Computed values

[GGA-PBEsol] Mo3Pt5 (space group #123): volume = 14.9 Å³/atom
[PET-OMat-S (machine-learned potential)] Al3NP2 (space group P3m1), on the lattice of Ga3NP2: shear modulus (Hill average) = 42.58 GPa, Young's modulus (Hill average) = 109.2 GPa, elastic constant C11 = 130.7 GPa, elastic constant C12 = 58.33 GPa, elastic constant C13 = 46.46 GPa, elastic constant C33 = 196.7 GPa
[GGA-PBEsol] CaS2O5 (space group #15): volume = 15.6 Å³/atom
[GGA-PBEsol] NbCoSi (space group F-43m), on the lattice of MoCoSi: lowest optical phonon at the zone centre (negative if imaginary) = 315.6 cm⁻¹
[r²SCAN] Pb2MgSnS4 (space group #25): formation energy = -0.79 eV/atom
[HSE] SrNi2Ga2 (space group #129): volume = 17.8 Å³/atom
[WC] Co5Fe3 (space group #65): magnetic moment = 2.05 μB/atom
[rVV10] C18H10F3NO6S4 (space group #2): calculated smallest direct gap = 0.944 eV
[PET-OMat-S (machine-learned potential)] SiSn (space group #115): elastic constant C44 = 33.85 GPa, Poisson's ratio (Hill average) = 0.271, Vickers hardness (empirical estimate) = 4.320 GPa, longitudinal speed of sound in a polycrystal = 4.547 km/s, transverse speed of sound in a polycrystal = 2.550 km/s, elastic Debye temperature = 279.2 K
[GGA-PBEsol] Ge5C3 (space group P-4m2): formation energy = 1.05 eV/atom
[GGA-PBEsol] Cd2SSe (space group P3m1), +3.38% shear strain between [11-20] and [1-100]: hole mass (harmonic mean over directions) = 0.227 m_e, energy relative to the unstrained cell = 1.447 meV/atom, shear stress = 0.518 GPa
[MS1] MnSn2O2Cl2 (space group C2/m), spins up-up-down: largest spin moment on one atom = 4.507 μB, energy relative to the parallel start = -9.577 meV per Mn atom
[GGA-PBEsol] BaSrNiSbO6 (space group #216): formation energy = -1.93 eV/atom
[GGA-PBEsol] NbNiNO (space group #129) (remark: without LO-TO splitting): highest zone-center phonon = 700 cm-1
[GGA-PBEsol] Zr3Cr2C2N3 (space group I4mm): density of states within about 0.2 eV of the Fermi level = 0.357 states/eV per atom, spin polarisation near the Fermi level = 32.47 %, largest spin moment on one atom = 2.740 μB
[r²SCANh] Hg2Pb3SSe4 (space group R3m): calculated band gap = 0.75 eV
[PET-OMat-S (machine-learned potential)] Sc3Zn4Si4 (space group Immm): shear modulus (Hill average) = 28.67 GPa, Young's modulus (Hill average) = 77.64 GPa, Poisson's ratio (Hill average) = 0.354, longitudinal speed of sound in a polycrystal = 5.230 km/s, transverse speed of sound in a polycrystal = 2.486 km/s, elastic Debye temperature = 326.7 K
[r²SCAN] Sn2Cd3Se2Te3 (space group #166): density of states within about 0.2 eV of the Fermi level = 0.158 states/eV per atom
[HSE] PtSbS (space group #198), at 2 gigapascals: volume = 19.6 Å³/atom
[HSE06+D3] Te2Se (space group #160): lattice constant a = 4.039 Å, lattice constant c = 19.55 Å, density = 6.029 g/cm³, mean distance to the nearest neighbour = 2.868 Å, shortest distance from Te to its first shell of neighbours = 2.814 Å, longest distance from Te to its first shell of neighbours = 2.976 Å
[WC] Ba3GeS4 (space group #123): hole mass (harmonic mean over directions) = 0.396 m_e
[GGA-PBEsol] CuCoRhF6 (space group P312), spins parallel: magnetic moment = 0.33 μB/atom
[SCAN0] NaClF (space group #139), biaxial ε_∥ = -0.8%, (110) plane: calculated band gap = 4.64 eV
[rev-vdW-DF2] Sn3Sb2Se6 (space group #162) (remark: doubtful: it includes the strain energy of another functional's geometry): formation energy = -0.32 eV/atom
[r²SCAN] Cr2Fe5Ni (space group #139) (remark: doubtful): volume = 11.8 Å³/atom
[rMS-RPBEl] GaAl2C (space group #194): calculated band gap = 0.00 eV
[BEEF-vdW] hexagonal dicobalt germanide (space group #194): volume = 11.6 Å³/atom
[SCAN+rVV10] MgCdZnHgS4 (space group #25): formation energy = -0.90 eV/atom
[GGA-PBEsol] TiCuB (space group #164), biaxial ε_∥ = +1.5%, (0001) plane: energy relative to the unstrained cell = 4.787 meV/atom, mean in-plane stress, positive in tension = 4.543 GPa
[HSE] ZrTi5AlP2 (space group #38): formation energy = -0.78 eV/atom
[LDA+U] Ba2MnB2O6 (space group #12), opposite spins on successive (001) layers: largest spin moment on one atom = 4.609 μB
[GGA-PBEsol] NaAg2ScCl6 (space group #146): volume = 23.1 Å³/atom